Calculated properties

With r2SCAN, we obtain for Ta₂WCN₂ in No. 6 (using the Ta₂NbCN₂ cell parameters) a mean distance to the nearest neighbour of 2.093 Å and a mean distance from the W site to its 6 nearest neighbours of 2.170 Å.
With r2SCAN, we obtain for BaHfAs$_2$O$_8$ in C2/m (in the BaHfP$_2$O$_8$ lattice) a lowest optical phonon at the zone centre (negative if imaginary) of -56.23 cm⁻¹, a mean electronic relative permittivity of 3.111 and a long-wavelength refractive index (mean over directions) of 1.764.
With HSE06, we obtain for In$_2$AlP$_2$As in P$\bar{3}$m1 a density of states within about 0.2 eV of the Fermi level of 0.318 states/eV per atom, a shear modulus (Hill average) of 18.69 GPa, a Young's modulus (Hill average) of 52.36 GPa, an elastic constant C11 of 131.9 GPa, an elastic constant C12 of 70.50 GPa and an elastic constant C13 of 64.58 GPa.
Calculations on SbRhF$_6$ in R$\bar{3}$ with evGW0@PBEsol yield a calculated band gap of 3.5 eV.
Calculations on CsCdP in P$\bar{6}$m2 with PET-OMAD-S (machine-learned potential) yield an elastic constant C44 of 11.63 GPa, a Poisson's ratio (Hill average) of 0.218, a longitudinal speed of sound in a polycrystal of 3.184 km/s, a transverse speed of sound in a polycrystal of 1.911 km/s and an elastic Debye temperature of 198.8 K.
Calculations on Ba$_2$Mg$_2$O$_2$SeTe in P3m1 with r2SCAN yield a hole mass (harmonic mean over directions) of 0.530 m_e.
Calculations on Au$_4$AgIn in C2/m with MACE-MPA-0 (machine-learned potential) yield a formation energy of -0.1 eV/atom.
With r2SCAN, we obtain for SrScInSnO$_6$ in R3 a density of 5.790 g/cm³, a mean distance to the nearest neighbour of 2.099 Å, a lattice constant a of 5.548 Å, a lattice constant c of 14.91 Å and a mean distance from the Sc site to its 6 nearest neighbours of 2.130 Å.